crystal	case	theory	remark	mean Br-Ge ICOHP (added Br bonded to 1 Ge) [eV]	mean Br-Ge bond order ICOBI (added Br bonded to 1 Ge)
initially clean Ge(100)-p(2×2) with buckled dimers after adsorption of 6.3 Br atoms per nm²	in-plane supercell area: 1.28 nm2	r2SCAN+rVV10	from a provisional projection	-6.00	0.95